HfSiO4 [I41/amd], vanadium (V, which isn't a vacancy) on Hf's site, charge -1, spin 1, about Cs symmetry, nucleus: O with 1 Si at 1.59 Å and 1 Hf at 2.00 Å, 2.7 Å from the atom with the most spin by hybrid DFT (HSE06) → ¹⁷O principal hyperfine coupling constant (smallest in magnitude) -4.95 MHz, principal component of A(¹⁷O) with the second-largest magnitude -5.03 MHz, ¹⁷O principal hyperfine coupling constant (largest in magnitude) -10.4 MHz, A_iso^core(¹⁷O) 1.03 MHz
hafnium [P6_3/mmc], In diffusion by exchange with a vacancy, substitutional on the Hf site, paired with V_Hf by DFT (r2SCAN) → μ(In) in the lowest-energy state 0 Bohr magnetons, relaxation volume in the lowest-energy state -9.2 Å³, d_min(In-Hf) in the lowest-energy configuration 3.10 angstrom
a bilayer of SnSSe (Se-Sn-S from the bottom) on PtSe2 in AbC CbA stacking, sites lettered from the bottom, anions in capitals, strained to a common lattice by rev-vdW-DF2 (remark: not checked against measurements; sensitive to the choice of valence shells) → total energy relative to the AbC AcB stacking 76.58 meV per unit cell, interlayer gap Δz between the interfacial atomic planes 3.638 angstrom
an O vacancy holding one H in amorphous In-Sn-Zn oxide (In:Sn:Zn = 1:1:1), mean over sites by HSE06 (relaxed in HSE06) (remark: a learned potential made the glass; not checked against measurements) → reaction energy per H atom for vacancy filling by H2 gas (negative if favourable), vacancy charge 0 empty and +1 filled, E_F at the conduction band minimum -0.38 eV, reaction energy per H atom for vacancy filling by H2 gas (negative if favourable), vacancy charge +2 empty and +1 filled, E_F at the conduction band minimum -0.26 eV
ordered Mg0.125Zn0.875Se [F-43m], point defect Sc_Zn, atomically ordered alloy, substitution at the 4b Wyckoff site, 4 neighbouring Se atoms, average site–Se distance 2.47 Å by DD-RSH-CAM (remark: a further charge may be stable; this method missed its lab check) → most positive thermodynamically stable charge state 1 e, minimum stable charge state 0.00 e
the transition state for diffusion of F into the Si-terminated TaSi2(10-12) surface, the most weakly bound atom of an adsorbed layer of 4.9 F atoms/nm² (5 per cell), with the others left on the surface, between its most stable site on the surface and that up to 2.15 Å deep by rev-vdW-DF2 → ν_⊥(F) (lower of two modes perpendicular to the path, fixed host) 250 cm-1, F vibrational frequency (higher of two transverse modes, frozen lattice) 484 cm-1
monoclinic zirconium oxide, (Mg_Zr–Cl_O) defect complex, charge 0, spin 1/2, on the O site with 3 Zr at a mean 2.09 Å, about C1 symmetry, nucleus: Mg with 5 O at 1.95 to 2.45 Å and 1 Cl at 2.34 Å, part of the defect, 2.33 Å from the atom with the most spin by r²SCAN on HSE06 geometries (remark: this charge is never the stable one) → ²⁵Mg quadrupolar coupling constant C_Q -7.69 MHz, spin density integrated over the atom's Voronoi cell -0.001 electrons
germanium [P6_3/mmc], O_Ge at the (0001) I3 (T2) stacking fault, net charge 0, measured from its energy on the bulk site by PBEsol on rescaled r²SCAN geometries (VASP) (remark: not checked against measurements) → E_seg (hexagonal stacking, 1.2 Å from the fault midplane) 0.084 eV, E_seg (cubic stacking, 2.1 Å from the fault midplane) 0.089 eV, E_seg (cubic stacking, 4.5 Å from the fault midplane) 0.074 eV
beta-silicon nitride [P6_3/m], (Va_N–P_Si) defect complex, N site with Si coordination number 3 and average bond distance 1.74 Å, supercell moment 1 μB for charge +1, 0 μB for charge 0 by hybrid DFT (HSE06) (remark: one charge is never the lowest (negative U)) → (1+/0) CTL above the VBM 1.48 eV, (1+/0) CTL below the CBM 4.29 eV
the aqueous oxidation of the Si-Ge bond of Si(GeH3)(SiH3)(OH)-GeH3 (a cluster model of SiGe) by H2O2, 3 further explicit waters, etchant at 1 mol/L, multistep oxidation by LC-ωPBE-D3(BJ)/SMD//B3LYP-D4 (remark: this method missed its lab check; ωB97M-V's barriers for Ge and SiGe are far above those from measured etch rates) → Gibbs energy of activation at 25 °C taken as the largest increase from the reactants or any preceding minimum 108.9 kJ mol⁻¹, per-bond log10 TST rate (rate in s⁻¹) for 1 M etchant at T = 25 °C -6.3
zinc-blende boron phosphide, point defect Cr_B, charge state -1, free-carrier scattering neglected, defect concentration 1 × 10²⁰ cm⁻³ by PBEsol (partly with r²SCAN force constants) + T-matrix and Boltzmann transport (remark: the same calculation in r2SCAN missed its lab check on dopants that give free carriers; from a small supercell, whose images affect the defect strongly) → ⟨τ_ph-def⁻¹⟩ at 1.5 THz (mass difference only) 0.072 ns⁻¹, ⟨τ_ph-def⁻¹⟩ at 2 THz (mass difference only) 0.25 ns⁻¹, ⟨τ_ph-def⁻¹⟩ at 3 THz (mass difference only) 1.7 ns⁻¹, ⟨τ_ph-def⁻¹⟩ at 4 THz (mass difference only) 8.3 ns⁻¹, ⟨τ_ph-def⁻¹⟩ at 6 THz (mass difference only) 130 ns⁻¹, ⟨τ_ph-def⁻¹⟩ at 8 THz (mass difference only) 69 ns⁻¹
the reaction cyclo[CH2CH2CHCHCH2CHCHCH]* → cyclo[CCH2CH2CHCHCHCH2CH]* + H* on Ir(100) by rev-vdW-DF2 (remark: not checked against measurements) → reaction energy relative to isolated adsorbed species, without coadsorbate interactions -0.13 eV